Simulation summary

| formula | space group | system | theory | remark | Ti-N bond length (most elongated bond of this type) under a tensile strain of 32.5% [Å] | Ti-N bond length (most elongated bond of this type) under a tensile strain of 35% [Å] | Ti-N bond length (most elongated bond of this type) under a tensile strain of 37.5% [Å] | Ti-N bond length (most elongated bond of this type) under a tensile strain of 40% [Å] | Ti-N bond length (most elongated bond of this type) under a tensile strain of 42.5% [Å] | Ti-N bond length (most elongated bond of this type) under a tensile strain of 45% [Å] |
|---|---|---|---|---|---|---|---|---|---|---|
| TiN | Fm-3m | uniaxial tension along [111] superimposed on a constant hydrostatic pressure of 4 GPa, other stress components relaxed, stress and strain relative to the hydrostatic state | r²SCAN | past the first instability in r2SCAN | 2.306 | 2.326 | 2.347 | 2.367 | 2.387 | 2.407 |